Calculations on the (111) surface of Mn2Rh6B (Fm-3m) (4.5 Å film) with hybrid DFT (HSE06) (remark: doubtful: it includes the strain energy of another functional's geometry) yield an E_surf of 2.0 J m⁻².

With hybrid DFT (HSE06), we obtain for the (1 0 0) AlPd2 surface (Pnma) (5.4 Å film) (remark: doubtful: it includes the strain energy of another functional's geometry) an E_surf of 1.7 J m⁻².

With r2SCAN+rVV10, we obtain for the (11-20) AlCrF6 surface (R-3) (7.4 Å film) (remark: doubtful: it includes the strain energy of another functional's geometry) an E_surf of 1.2 J m⁻².

Calculations on the (100) surface of Ca2Zr3O8 (C2/m) (15.7 Å film) with DFT (r2SCAN) yield an E_surf of 0.8 J m⁻².